Calculated properties

Mn3 Sc2 Si1 (P6_3/mmc, #194) by r2SCAN (remark: metallic, and in good metals electrons carry most of the heat) => Pugh ratio (K/G) 1.10, longitudinal wave velocity 5.97 km s⁻¹, S-wave velocity V_S 3.83 km s⁻¹, Debye-averaged speed of sound 4.21 km s⁻¹, θ_Debye 496 K, minimal lattice thermal conductivity (k_min) 1.2 W/m·K
Al1 In3 La2 (Fmmm, #69) by r2SCAN (remark: metallic, and in good metals electrons carry most of the heat) => Pugh ratio (K/G) 1.65, longitudinal wave velocity 3.91 km s⁻¹, S-wave velocity V_S 2.26 km s⁻¹, Debye-averaged speed of sound 2.51 km s⁻¹, θ_Debye 248 K, minimal lattice thermal conductivity (k_min) 0.52 W/m·K